[rev-vdW-DF2] ScCp2Cl adsorbed on Al/Sc-terminated Al3Sc(111) precovered with 6.9 Cl per nm², A = 2.03 nm² (remark: an adsorbed state may be short-lived): shortest bond from adsorbate Cl to surface Sc = 2.58 Å, longest Sc-C bond length within the adsorbate = 2.46 Å, C-C bond length within the adsorbate = 1.42 Å, Sc-Cl bond length within the adsorbate = 2.46 Å
[DD-PBE0 on HSE06 geometries] rutile tin dioxide, scandium on the tin site (Sc_{Sn}), charge 0, spin 1/2, about Cs symmetry, nucleus: Sc with 6 O at 2.02 to 2.26 Å, part of the defect, 2.26 Å from the atom with the most spin (remark: not checked against measurements): quadrupole coupling eQVzz/h of ⁴⁵Sc = -21.3 MHz
[r²SCAN] GaAl3P4 (P-43m), Ba on Ga's site, an ordered alloy: distance from the Ba atom to its nearest neighbour, P (charge 0) = 2.86 Å, displacement of the Ba atom from the lattice site (charge 0) = 0.68 Å, distance from the Ba atom to its nearest neighbour, P (charge -1) = 2.90 Å, displacement of the Ba atom from the lattice site (charge -1) = 0.39 Å
[r2SCAN-D4/SMD//B3LYP-D4] breaking of the silicon-silicon bond in Si(OH)3-SiF3 (a molecular model of silicon) by the HF2⁻ ion in water, extra explicit waters: 3, etchant: 1 M, mechanism: associative (remark: this method missed its lab check; the change with temperature is unreliable): log10 of the Eyring rate per bond in s⁻¹ (80 °C, 1 mol/L of etchant) = 7.5
[r2SCAN+rVV10] clean palladium (111) surface, reaction N2H4 → NH2* + NH2* (dissociative adsorption), surface supercell of 1.05 nm² (remark: not checked against measurements; r2SCAN+rVV10's magnetism here may be an artefact): adsorption energy before reaction (negative if bound) = -1.31 eV, reaction energy (from the separated reactants to the product) = -2.12 eV
[B3LYP-D4/C-PCM] water-solvated Sc(OH)F(H2O)-OSc(OH)2(H2O), bond at the dash intact, prior to any attack: Sc-O distance (bond to the leaving group) = 2.064 Å
[HSE] ordered Hf0.5Zr0.5O2 (Pc, No. 7), lanthanum–tungsten complex (La_{Hf}–W_{Hf}), polar orthorhombic phase, Hf and Zr in alternate (001) planes, charge -2, spin 3/2, about C1 symmetry, nucleus: Zr with 7 O at 2.05 to 2.31 Å, 3.46 Å from the atom with the most spin (remark: hardly checked against measurements for such a metal; the isotropic part is numerically unsure by about 3 MHz; the isotropic part lacks core polarization): isotropic ⁹¹Zr hyperfine coupling a = -5.88 MHz
[ωB97M-V//ωB97X-D3(BJ)] gas-phase dissociative electron attachment e⁻ + SeCl(OtBu) → Se(OtBu)⁻ + Cl (remark: not checked against measurements): thermochemical threshold energy at 0 K = 0.86 eV
[optB88-vdW//rev-vdW-DF2] CH3CH2CH2CH3 adsorbed on θ-CuAl2(101) (Al/Cu-terminated) (remark: the same calculation in rev-vdW-DF2 missed its lab check): adsorption energy (negative if bound) = -0.43 eV, formation energy (against CH4(g) and H2(g)) = 1.53 eV
[PBEsol on rescaled r2SCAN geometries] iridium monosilicide (Pnma, No. 62), free-standing 1.33 nm diameter [010] nanowire, wire stoichiometry Ir16Si16, 32 atoms in the 1D unit cell (remark: this method missed its lab check on elements' work functions): work function = 4.73 eV
[r²SCAN] amorphous GaZnO_x (Ga/Zn = 1/5), Zn atom (neighbours O at 1.92, 1.92 and 1.94 Å; H at 1.80 Å; nearest metal Ga at 2.80 Å; 1.8 Å from the defect) at an O vacancy holding one H (charge 0; as H on metal; the missing O was bonded to 1 Ga and 2 Zn; nearest metals Ga at 1.6 Å, Zn at 1.9 Å, Zn at 1.9 Å, Zn at 2.9 Å and Ga at 3.2 Å) (remark: not checked against measurements; a learned potential made the glass; it may ionize in a larger cell; the isotropic part lacks core polarization; this form is never the stable one in HSE06): isotropic ⁶⁷Zn hyperfine coupling = 46.4 MHz, principal ⁶⁷Zn hyperfine value (smallest in size) = 41.3 MHz, principal ⁶⁷Zn hyperfine value (middle in size) = 42.0 MHz, principal ⁶⁷Zn hyperfine value (largest in size) = 55.9 MHz
[r2SCAN+rVV10] H-terminated Si(111) (apart from the reaction site), band of the rock of SiH3 bonded to Si (2 modes per cell) at the reacting site after the step Si2H6(g) → Si2H5* + H* (at two neighbouring top atoms (bare Si and bare Si)), simulation cell of 1.2 nm² (remark: the product may have lower forms): harmonic wavenumber (intensity-weighted mean) = 509 cm-1, harmonic wavenumber with D in place of H = 415 cm-1
[r2SCAN+rVV10] Co(0001) + 19.0 H/nm² (adsorbed on the bare surface), cell area 0.63 nm²: mean Bader charge (added H bonded to 3 Co, in an hcp hollow) = -0.32 e, mean H-Co bond length (added H bonded to 3 Co, in an hcp hollow) = 1.715 Å
[r²SCAN] amorphous In-Ga-Zn oxide (In:Ga:Zn = 1:1:4), O atom (bonded to 1 Ga and 3 Zn; to 1 Ga and 2 Zn without the defect; 2.41 Å from the defect) at an O vacancy with one H 3.4 Å away (charge -1; as H on metal; the missing O was bonded to 1 Ga and 2 Zn; the metals nearest to the vacant site are Zn at 1.6 Å, Zn at 1.7 Å, Zn at 2.1 Å, Zn at 2.2 Å and Zn at 3.3 Å) (remark: not checked against measurements; a learned potential made the glass; it may ionize in a larger cell; metals trap two of the electrons, and in HSE06 such forms are almost never as stable as charge +1; includes a lasting rearrangement of the glass; without the cell's charged background, about 0.2 eV higher per unit of positive charge; with the core hole its sign may differ): initial-state O 1s binding-energy shift (relative to its element's mean in the defect-free film) = 0.12 eV, initial-state O 1s binding-energy shift (relative to the same atom without the defect) = 0.08 eV
[HSE06 ΔSCF] amorphous HfO2 film on amorphous SiO2, O atom (bonded to 2 Si at 1.67 to 1.68 Å and 1 Hf at 2.38 Å; 2.6 Å from the defect's centre; 1.5 Å into the amorphous SiO2 from the interface) at interstitial H (charge -1; 1.8 Å into the amorphous SiO2 from the interface) in a stack (remark: atoms' shifts narrowly missed their lab check; one small model of the interface): core-level O 1s binding-energy shift (relative to the same atom without the defect) = -0.60 eV
[RPBE ΔSCF on r2SCAN+rVV10 geometries] bare Mo(110), C atom (bonded to N and 3 C) of intact adsorbed Ta(NtBu)(NEt2)3, coverage 0.65 per nm² (remark: its lab check passed, but had no case like this): core-level C 1s binding energy (from the Fermi level, calibrated to one measured line) = 286.23 eV
[HISS] a Si dangling bond (backed by three O) with added OH near the interface of SiO2 on Si0.5Ge0.5(001) strained to Si, 3.2 Å into the amorphous SiO2 from interface 2 (remark: one site in one model; the site was built around H, so may be tight; a lower structure may be missing; not checked against measurements): passivation reaction energy (negative if exothermic) exchanging atoms with O2 molecules and H2 molecules (Fermi level at mid-gap of Si0.5Ge0.5) = -5.76 eV, passivation reaction energy (negative if exothermic) from H2O, releasing 1/2 H2 (Fermi level at mid-gap of Si0.5Ge0.5) = -3.00 eV
[DD-PBE0 on HSE06 geometries] cubic gallium phosphide, phosphorus antisite on the gallium site (P_{Ga}), charge -1, spin 1/2, about C3v symmetry, nucleus: Ga with 4 P at 2.32 to 2.38 Å, 4.66 Å from the atom with the most spin, mean of 3 alike: net spin on the atom (in its Voronoi cell) = 0.003 electrons
[B3LYP-D4/C-PCM] second transition state (TS2) in the mechanism by which HF cleaves the Si–Ge bond of SiF3-Ge(GeH3)3 (a cluster representing SiGe) in water, 3 further explicit waters, etchant at 1 mol/L, associative path; at this point: Si-Ge breaks: Si-Ge distance (bond to the leaving group) = 3.251 Å, magnitude of the imaginary frequency = 67 cm-1
[r2SCAN ΔSCF on r2SCAN+rVV10 geometries] (111) facet of Y2O3 in the bixbyite structure, hydroxylated to 3.1 bridging OH per nm², Ti atom (in C6H18N3Ti; bonded to 3 N, and to O of the surface) of the adsorbed product of the step O-H* + Ti(NMe2)4 → O-Ti(NMe2)3* + HNMe2, coverage = 0.52/nm2 (remark: its lab check passed, but had no case like this; its calibration, in a metal, may not carry over; the product may have lower forms; less sure, as electrons probably drifted into a level that the hole pulls down; less sure for a transition metal in a compound): core-level Ti 2p3/2 binding energy (from the vacuum level of the adsorbate-free surface, calibrated to one measured line) = 460.25 eV
[DD-r2SCAN] alpha-quartz silica (P3221, No. 154), boron–copper complex (B_{Si}–Cu_{i}), overall spin moment 1 μB when the defect charge is +1, 0 μB when it is 0 (remark: one vibration describes it poorly; such barriers missed their lab check, and real ones can be far lower): Marcus capture barrier (hole capture at charge 0) = 2.23 eV
[optB88-vdW//rev-vdW-DF2] Rh(acac)(CO)2(ads) → Rh(acac)(CO)(ads) + CO(ads) on Rh(211) at a precoverage of 5.6 Al nm⁻², 1.78 nm² cell, acac: acetylacetonate (remark: the same calculation in rev-vdW-DF2 missed its lab check on clean surfaces' barriers; the clean surface's value is doubtful; it binds differently on the clean surface): energy of the transition state less that on the clean surface, both relative to the gas = -1.33 eV
[HSE] BiSbTe3 (P2/m), interstitial Ag, an ordered alloy: distance from the Ag atom to its nearest neighbour, Te (charge +1) = 2.96 Å
[binary-encounter-Bethe (BEB) theory on G0W0 levels//ωB97X-D3(BJ)] gaseous AlCl2(hfac), name: dichloro(hexafluoroacetylacetonato)aluminium (remark: not checked against measurements): electron energy at the peak of the ionization cross section = 94 eV